First-principles data

Formula, Case, Functional, Remark, Result
homogeneous gas reaction WF₆ + SiF₂ → W(SiF₃)F₅ (bond insertion), -, PW6B95-D3(BJ)//ωB97X-D3(BJ) (ωB97X-V for some structures), the same calculation in ωB97M-V missed its lab check on activation energies, "Δ‡H at 298 K (singlet PES, referenced to separated reactants) 47.8 kJ/mol"
MoOF₄ + Al → MoOF₃ + AlF reaction with all species adsorbed on Mo(110), -, harmonic transition-state theory on optB88-vdW//rev-vdW-DF2, the same calculation in rev-vdW-DF2 missed its lab check on barriers, "log10 k_fwd (s⁻¹ per site, unit coverages) at 200 °C 10.8; log10 k_fwd (s⁻¹ per site, unit coverages) at 300 °C 11.2; log10 k_fwd (s⁻¹ per site, unit coverages) at 400 °C 11.4; log10 of the reverse reaction rate per site in s⁻¹ at unit coverages and 300 °C -1.1"
gas-phase reaction InMe3(OH2) → InMe3 + H2O, -, CCSD(T)//PBE0-D3(BJ), -, ΔH_diss(298 K) of the bond 36.9 kJ/mol
gas-phase reaction e + SiHFClI → SiFClI + H⁺ + 2e, -, CCSD(T)//ωB97X-D3(BJ), not checked against measurements, thermochemical onset at 0 K 17.49 eV
the reaction Ir(CO)* → Ir* + CO* on Ir(111), -, r2SCAN+rVV10//rev-vdW-DF2, this method puts whole depositions too far uphill, reaction energy at infinite separation of the adsorbed species 0.08 eV
a-InGaO (In:Ga = 2:1), "O atom (neighbours In at 2.07 Å (which has 6 O), In at 2.20 Å (6 O), In at 2.24 Å (6 O), In at 2.42 Å (5 O); 2.53 Å from the defect) at an O vacancy (charge +1; the missing O was bonded to 2 In and 1 Ga; nearest metals Ga at 1.9 Å, In at 2.0 Å, In at 2.7 Å, In at 3.3 Å and In at 3.5 Å)", HSE06 on r2SCAN geometries, a learned potential made the glass; it may ionize in a larger cell; this form is never the stable one in HSE06, s-orbital spin population in the atom's PAW sphere 0.007 electrons; l = 1 projected spin population in the atom's PAW augmentation sphere 0.041 electrons
a-InZnO (In:Zn = 1:1), "Zn atom (bonded to 4 O; 2.46 Å from the defect) at an O vacancy holding two H (charge +2; as one H on metal and a hydroxyl; the missing O was bonded to 2 In and 1 Zn; nearest metals Zn at 1.9 Å, In at 2.0 Å, In at 2.3 Å, In at 3.2 Å and In at 3.4 Å)", LAK on r2SCAN geometries, such values missed their lab check; a learned potential made the glass, ⁶⁷Zn C_Q -17.4 MHz
the gas-phase reaction SiF3(OiPr) → SiHF3 + Me2CO, -, ωB97M-V//PBE0-D3(BJ), not checked against measurements, ΔH(298 K) of reaction 164.4 kJ/mol; Gibbs free energy of reaction at 298 K and 1 bar 115 kJ/mol; Gibbs free energy of reaction at 500 K and 1 bar 80 kJ/mol; Gibbs free energy of reaction at 700 K and 1 bar 46 kJ/mol
"amorphous SiO₂ after drying, with 1.4 free OH/nm² and exposed, strained Si centers", "surface Si atom (bonded to 4 O, and to S of the adsorbate; 1.5 Å below the adsorbate-free surface's top heavy atom) beside intact adsorbed HexSH, adsorbed at an areal density of 0.69/nm²", r2SCAN+rVV10, "one small patch, and a learned potential made the glass; the surface is metastable, as it has a lower form", shortest Si–O bond length 1.69 Å; Si-O bond length (max) 1.73 Å; interatomic distance of the Si-S bond (substrate to adsorbate) 2.34 Å
gas-phase reaction CH3C(O)OH + Si(OH)(OSiH3)3 → H2O + Si(OSiH3)3(OC(O)(CH3)), second reactant: a molecular model of a lone silanol; surface modeled: silica, ωB97X-D3(BJ), -, "d(H–O) of the new bond in the first product 0.96 Å; BO_Mayer(H–O) of the new bond in product 1 1.00; distance between the newly bonded Si and O atoms in the second product 1.68 Å; Si-O Mayer BO (bond formed, product 2) 1.11; net charge on the second product's reaction-site silicon from Hirshfeld population analysis 0.62 e"
gaseous Si(SiMe3)Cl3, name: trichloro(trimethylsilyl)silane, ωB97M-V//ωB97X-D3(BJ), -, Cl 3p AO contribution to the ionized MO (vertical ionization) 36 %; Si 3p AO contribution to the ionized MO (vertical ionization) 34 %; C 2p AO contribution to the ionized MO (vertical ionization) 12 %; Si 3s AO contribution to the ionized MO (vertical ionization) 7 %; H 1s AO contribution to the ionized MO (vertical ionization) 6 %; vacated-MO fraction outside the free atoms' occupied AO shells (vertical ionization) 4 %
isolated Rb⁰–Lu⁰ atom pair, "lowest state found, impact parameter b = 0, vs. E_cm", scalar-relativistic Hartree-Fock, not checked against measurements, distance of closest approach at 1 eV 2.774 Å; distance of closest approach at 3 eV 2.379 Å; distance of closest approach at 10 eV 1.934 Å; distance of closest approach at 30 eV 1.560 Å; distance of closest approach at 100 eV 1.206 Å; distance of closest approach at 300 eV 0.932 Å